First-principles data

tetragonal ScTi3As2 (I4mm, no. 107) by OFR2 => DOS near EF (about ±0.4 eV) 0.833 states/eV per atom